Calculated properties

Formula, Space group, System, Functional, Remark, Result
CoNi7, Fm-3m, -, DFT (PBEsol), -, minimum optical phonon frequency ω_min at the Γ point (imaginary modes negative) 148.3 cm⁻¹
Sn2PbCdSe4, Cmmm, -, HSE06 hybrid DFT, -, theoretical energy band gap 0.00 eV
SrRuFeO6, P-31m, -, HSE06 hybrid DFT, not the ground state; doubtful: it includes the strain energy of another functional's geometry, total-energy difference E − E(ordered P312) 107.0 meV/atom
Cd4HgZnTe6, P3m1, -, DFT (PBEsol), -, mean atomic volume 33.2 Å³/atom
Cd3STe2, Imm2, in the unit cell of Hg3STe2, DFT (PBEsol), -, bulk modulus K 43 GPa
GaAlBP3, Imm2, -, EV93, -, harmonic mean of the directional hole effective masses 0.309 m₀
TaRu2In, Fm-3m, +2.25% shear strain between [110] and [001], r2SCAN meta-GGA, -, total energy per atom referenced to zero strain 3.279 meV/atom; shear stress 2.923 GPa
ordered Sc0.75In0.25N, Pm-3m, +2% (001) biaxial strain, LAK, -, mean atomic volume 12.4 Å³/atom
Zr4RuNi, P4/mmm, -, mBEEF, doubtful: it includes the strain energy of another functional's geometry, formation energy per atom -0.37 eV atom⁻¹
AuCo2InSn4, P-3m1, -, DFT (PBEsol), -, bulk modulus K 99 GPa
ordered Hf0.75Zr0.25O2, Cmmm, -, DD-r2SCANH, -, theoretical energy band gap 5.77 eV
Au4CoSn2S7, C2, -, optB86b-vdW, not the ground state, net spin moment 0.21 μ_B/atom
WRe2S6, P-6m2, -, DFT-LDA, -, formation energy per atom -0.79 eV atom⁻¹
monoclinic benzene (C6H6), P21/c, +1.5% (001) biaxial strain, HSE06+D3, doubtful, harmonic mean of the directional hole effective masses 2.615 m₀
Cu3TaS3Te, R3m, +2% uniaxial deformation along [1-100], MACE-MPA-0 (machine-learned potential), -, mean atomic volume 23.1 Å³/atom
V4TiC5, R-3m, -2% (0001) biaxial strain, r2SCAN+D3(BJ), -, DOS near EF (about ±0.2 eV) 0.401 states/eV per atom; total energy per atom referenced to zero strain 15.90 meV/atom; average in-plane stress (tensile positive) -14.60 GPa